| Crystal | Space group | System | Theory | Remark | Result | expt. |
|---|---|---|---|---|---|---|
| BiGaHRb | P3m1 | point defect Te_Bi, 11.1% Te substitution | r2SCAN | - | unit-cell edge length a 4.556 angstrom; unit cell dimension c 6.240 angstrom; volume change per atom 0.751 % | - |
| ordered CrAl0.5In0.5Se3 | Cm | - | HSE12s | - | theoretical energy gap 0.98 eV | - |
| ordered Cd0.4Hg0.6Se0.2Te0.8 | C2 | - | Stillinger-Weber (force field) | - | bulk modulus 44 GPa | - |
| Ba3Mg3CdAu4 | Cm | - | r2SCAN | - | density of states N(E) averaged over approximately E_F ± 0.4 eV 0.524 states/eV per atom; formation energy referenced to the Immm phases of Ba3Mg4Au4 and Ba3Cd4Au4 -6.185 meV/atom | - |
| K2O4OsRb (100) | I-4m2 | thickness t = 12.7 Å | r²SCAN+rVV10 | - | ionization potential (IP) 3.57 eV | - |
| Al3CuTi2 | P6_3/mmc | - | EAM (force field) | doubtful: it relaxed to a cell whose proportions differ from the given one's by over 8% | V/N 16.1 Å³ per atom | - |
| GaY3Zn2 (10-10) | P-3m1 | thickness t = 8.6 Å | SOGGA | doubtful: it includes the strain energy of another functional's geometry | surface energy per unit area 1.36 J/m2 | - |
| Ag2GaSnSr (010) | Imm2 | thickness t = 4.5 Å | PBEsol | - | surface energy per unit area 0.86 J/m2 | - |
| S2SnZn | P6_3mc | two-dimensional structure, layer number N = 1 | MS0 | doubtful | ionization potential (IP) 4.24 eV | - |
| Ba2CuPt3 | R-3m | - | r2SCAN | - | bulk modulus 98 GPa | - |
| Cs2U2O7 | C2/m | neutral U vacancy, 33-atom cell | r2SCAN | doubtful | net spin magnetisation per cell 2 μB | - |
| Ga2La | Cmmm | point defect Y_La, biaxial ε_∥ = -2.4% on (11-20), 12.5% Y | PBEsol | - | density of states N(E) averaged over approximately E_F ± 0.4 eV 0.585 states/eV per atom | - |
| WMoGe2Si2 | P4/mmm | - | r2SCAN | - | V/N 14.2 Å³ per atom | - |
| InNTi2 (11-20) | R3m | thickness t = 9.1 Å | HISS | doubtful: it includes the strain energy of another functional's geometry | surface energy per unit area 1.83 J/m2 | - |
| CuCNS | P63mc | Ni substituting for Cu, 1 in 8 | SevenNet-0 (machine-learned potential) | - | energy of substitution 0.27 eV | - |
| ordered Ga0.8Al0.2Sb (100) | I-4 | thickness t = 9.7 Å | HSE06 | - | theoretical lowest direct band-gap energy E_dir 1.215 eV | Ga0.8Al0.2Sb (alloy, F-43m): band gap = 0.94 eV (300 K, cast ingot, p-type 8.6e17 to 2.8e18 cm-3, optical) |